Simulation summary

TlHgF<sub>2</sub> (C2/m) / r²SCAN+rVV10 / incompressibility 39 GPa
Y<sub>2</sub>CoAlO<sub>6</sub> (P2<sub>1</sub>/c) / PBE / incompressibility 192 GPa
IrTeI (F-43m) / r²SCAN+rVV10 / incompressibility 40 GPa
Heusler DyPd2In / PBE / incompressibility 104 GPa
Ba<sub>4</sub>GeSiO<sub>4</sub> (Pmn2<sub>1</sub>) / r2SCAN / incompressibility 42 GPa
barium triselenide (BaSe<sub>3</sub>) (P-42<sub>1</sub>m) / r2SCAN / incompressibility 33 GPa
Li4UO5 (I4/m) / r2SCAN / incompressibility 88 GPa
K<sub>2</sub>NaPuF<sub>8</sub> (I4/mmm) / r2SCAN / incompressibility 41 GPa
potassium hexafluororuthenate(V) (KRuF<sub>6</sub>) (R-3m) / r2SCAN / incompressibility 22 GPa
W<sub>2</sub>Pt<sub>6</sub>In<sub>2</sub>P (P4/mmm), spin-unpolarized / r2SCAN / incompressibility 226 GPa
Cs2MnFe(CN)6 (Fm-3m) / r²SCAN+rVV10 / incompressibility 58 GPa
Y2RuIrGa2 (Pmc21) / PBE / incompressibility 117 GPa
CaHfO<sub>2</sub>(OH)<sub>2</sub> (P2<sub>1</sub>2<sub>1</sub>2) / r²SCAN+rVV10 / incompressibility 118 GPa
Na<sub>2</sub>SrTa<sub>2</sub>O<sub>7</sub> (I4/mmm) / r2SCAN / incompressibility 127 GPa
GdNb4Ge (Cmcm) / r2SCAN / incompressibility 128 GPa
BaZnGa (P63/mmc), no spin / r2SCAN / incompressibility 37 GPa
sodium orthothioborate (Na<sub>3</sub>BS<sub>3</sub>) (R-3c) / PBE / incompressibility 22 GPa
WHg<sub>2</sub>P<sub>2</sub>S<sub>2</sub> (P3m1) / r²SCAN+rVV10 / incompressibility 42 GPa
Ni7Be3Zn2 (P4/mmm) / r2SCAN / incompressibility 193 GPa
BaAl<sub>2</sub>Sb<sub>2</sub>O<sub>7</sub> (R32) / r2SCAN / incompressibility 61 GPa
Ni2CoO6 (P-31m) / r²SCAN+rVV10 / incompressibility 85 GPa
Gd<sub>3</sub>InN (Pm-3m) / r2SCAN / incompressibility 86 GPa
Ta3Ga2 (P4/mbm) / r2SCAN / incompressibility 201 GPa
ZrPtSb (Pnma) / r2SCAN / incompressibility 145 GPa